According to r2SCAN with semicore states, an In atom (bonded to 6 O at 2.15 to 2.29 Å) in amorphous In-Ga-Zn oxide (In:Ga:Zn = 3:2:1) (defect-free, quenched sample 7) (remark: such values missed their lab check, which had only other elements; a learned potential made the glass) has a ¹¹⁵In NQCC (C_Q) of -83 MHz. At the HSE06 on r2SCAN geometries level, an O atom (bonded to 1 In and 3 Zn; 3.86 Å from the defect) at interstitial H (charge -1; as a hydroxyl; nearest metals Zn at 2.5 Å, Zn at 2.7 Å, In at 2.8 Å, In at 2.8 Å and In at 2.9 Å) in amorphous oxide of In and Zn in the atomic ratio 5:1 (remark: such values missed their lab check; a learned potential made the glass; it may ionize in a larger cell; metals trap two of the electrons, and in HSE06 such forms are almost never as stable as charge +1) shows a C_Q (e²qQ/h) of ¹⁷O of -3.00 MHz. According to rev-vdW-DF2, CHOH adsorbed on Rh(211) already carrying 9.4 CO adsorbates per square nanometre (A = 1.07 nm²) (remark: this method missed its lab check on clean surfaces; an adsorbed state may be short-lived) has an adsorption energy penalty vs. the clean surface (positive = weaker binding) of 0.46 eV. At the LAK on r2SCAN geometries level, an O atom (bonded to 1 In, 1 Ga and 2 Zn; 2.52 Å from the defect) at interstitial H (charge -1; as a hydroxyl; nearest metals In at 2.3 Å, In at 2.5 Å, Zn at 2.5 Å, Zn at 2.6 Å and Zn at 2.7 Å) in amorphous 2:1:3 indium-gallium-zinc oxide (remark: such values missed their lab check; a learned potential made the glass; metals trap two of the electrons, and in HSE06 such forms are almost never as stable as charge +1) shows a C_Q (e²qQ/h) of ¹⁷O of 2.27 MHz. At the r2SCAN+rVV10 level, a shorted capacitor of polar (Pca21) Hf0.5Zr0.5O2 (001) on Ti-ended TiN(111) and under Ta(110) (8 cation planes thick, ordered alloy, rock-salt TiN and bcc Ta strained to fit the film, abrupt single-domain model, polarization counted from cubic fluorite, polarized toward the top interface) (remark: not checked against measurements) shows a zero-field P_z of the mid-film structure (cubic fluorite reference) of 60.6 μC/cm², a displacement field D in the middle of the film of 62.4 μC/cm², an out-of-plane strain at the film center relative to bulk with the same in-plane lattice parameters of -0.3 % and an avg. out-of-plane polar cation–anion offset (bulk) of 0.29 angstrom. At the r2SCAN+rVV10//rev-vdW-DF2 level, H₂O adsorbed on Mo(110) already carrying 1.8 CH₂CHCHCH₂ adsorbates per square nanometre (A = 1.12 nm²) (remark: the same calculation in rev-vdW-DF2 missed its lab check on clean surfaces; the layer has a lower arrangement that the search missed) shows a surface binding energy of the adsorbate, E_b (negative if bound) of -0.73 eV and an adsorption energy penalty vs. the clean surface (positive = weaker binding) of 0.07 eV. According to PBEsol on HSE06 geometries, In_Hf–Zr_Hf in monoclinic HfO₂ (charge 0, spin 1/2, about C1 symmetry, nucleus: O with 2 Hf at 2.03 to 2.08 Å and 1 In at 2.09 Å, 2.72 Å from the atom with the most spin) has an isotropic part of the ¹⁷O hyperfine tensor of -4.82 MHz, a ¹⁷O anisotropic hfi parameter (A∥ − a)/2 of -5.63 MHz, a ¹⁷O quadrupole coupling constant of -2.43 MHz and a Voronoi atomic spin population ρ of 0.034 electrons. According to TASK, a Ge dangling bond (backed by three Si) with added OH near the interface of SiO2 on relaxed Si0.75Ge0.25(001) (0.6 Å deep in Si₀.₇₅Ge₀.₂₅, measured from interface 2) (remark: one site in one model; one charge is only metastable; a lower structure may be missing; the passivant doesn't stay bonded at the defect; the defect moves or rebonds away from this site; its rebonding leaves an atom further out short of a bond; its depth differs with its charge; the same calculation in HSE06 missed its lab check) has a 0/-1 trap level above the Si₀.₇₅Ge₀.₂₅ valence band edge of 1.76 eV and a 0/-2 trap level above the Si₀.₇₅Ge₀.₂₅ valence band edge of 1.24 eV. According to GGA-PBEsol, (N, F) co-doped SrZrO₃ perovskite (1 N and 1 F on O sites per 8 f.u.) (minimum-energy configuration among those sampled, fully optimized, P1 symmetry, a ≤ b ≤ c in pseudocubic notation, monodomain, clamped-cell response at 0 K) (remark: not checked against measurements; the cell is polar, so this may be a frozen ferroelectric's response) has a ΔD/(ε_0 ΔE) along a between E = ±1 MV/cm of 36.4, an induced polarization P_ind (1 MV/cm, E ∥ a, stiffer sense) of 3.12 μC/cm², a W_st (1 MV/cm, E ∥ a, stiffer sense) of 1.55 J/cm³, a P(1 MV/cm) − P(0) along a in the softer sense of 3.15 μC/cm² and an a-axis stored energy density U at 1 MV/cm for the softer polarity of 1.57 J/cm³. At the r2SCAN with semicore states level, an O atom (bonded to 1 In and 2 Ga at 1.85 to 2.16 Å) in amorphous 1:4:1 indium-gallium-zinc oxide (sample 8, generated by quenching, no defect introduced) (remark: such values missed their lab check; a learned potential made the glass) shows a C_Q (e²qQ/h) of ¹⁷O of 5.42 MHz. According to rev-vdW-DF2, an ordered monolayer of the thiol C12H23F3S (R-SH → RS* + H*, R = 12,12,12-trifluorododecyl, H* on a surface anion) on adsorbate-free rutile-type TiO₂(110) (molecular coverage 3.92 nm⁻², 3 per periodic cell) (remark: this kind of calculation missed its lab check; sensitive to the slab's thickness; such changes were mostly too negative; not every molecule is bonded to the surface; protons moved, so the layer isn't quite the equation's product) has a coating-induced work function change Δφ from the vacuum level shift under flat-band conditions of 1.26 eV. According to ωB97M-V//r2SCAN+rVV10, the reaction AsH2C(CH3)3(g) → AsHC(CH3)3* + H* (dissociative adsorption; AsHC(CH3)3 goes to the In atom and H to the Sb atom) at two bonded surface atoms (bare In and bare Sb) on InSb(110) surface without adsorbates (surface supercell of 1.80 nm²) (remark: not checked against measurements) has a ΔE_ads before reaction (negative if bound) of -0.97 eV and an energy of reaction, from isolated reactants to product of -0.65 eV. At the r2SCAN+rVV10 level, the band of the antisymmetric C-H stretch of CH3 bonded to C (one mode per cell) at the reacting site after the step Pt(MeCp)Me3 → Pt(MeCp)Me2* + Me* on bare Ir(111) (1.0 nm² cell) (remark: not checked against measurements; other bonds also changed, which the equation doesn't show; the product may have lower forms) shows a surface-normal component of the infrared intensity per cell of 1.9 km/mol. According to r2SCAN meta-GGA, a Zn atom (bonded to 5 O; 2.27 Å from the defect) at interstitial H (charge -1; as a hydroxyl; nearest metals Zn at 2.3 Å, Zn at 2.3 Å, Zn at 2.4 Å, Zn at 2.4 Å and Zn at 2.5 Å) in amorphous oxide of Ga and Zn in the atomic ratio 1:5 (remark: not checked against measurements; a learned potential made the glass; it may ionize in a larger cell; metals trap two of the electrons, and in HSE06 such forms are almost never as stable as charge +1; includes a lasting rearrangement of the glass; without the cell's charged background, about 0.2 eV higher per unit of positive charge; with the core hole its sign may differ) has an initial-state contribution to the Zn 1s binding energy shift from the average over Zn atoms in the defect-free film of -0.44 eV and an initial-state zinc 1s core-electron binding energy minus that of the same atom without the defect of -0.25 eV. At the r2SCAN meta-GGA level, the (112̄0) face of MoP [P6̄m2] (WC structure, slab thickness 16.2 Å, relaxed in a 1×1 cell, interlayer spacing 1.62 Å at the cut, mixed Mo–P termination on both surfaces, P at a depth of 1.76 Å from the outermost atom) (remark: r2SCAN probably overstates the clean faces' magnetism; may depend on the slab's thickness) shows a vertical shift from the bulk lattice site (positive towards the vacuum) of 0.01 angstrom, an in-plane shift Δr_∥ from the bulk lattice site of 0.03 angstrom, a Bader charge of -0.82 e, a shortest P-Mo interatomic distance of 2.397 angstrom and an atomic magnetic moment of 0.02 μ_B. At the rev-vdW-DF2 level, the reaction SiH₂Cl₂* → SiHCl₂* + H* on Ru/Si-terminated CsCl-type RuSi(110) with 2.1 trimethylenemethane (tmm) per nm² preadsorbed (0.97 nm² cell, tmm: trimethylenemethane) (remark: not checked against measurements; the surface itself rearranges; the layer rearranges into a higher form than its reference, and a lower one may exist; an adsorbed state may be short-lived; it may split as it lands) shows a reaction energy E_rxn, non-interacting separate adsorbates of -0.53 eV.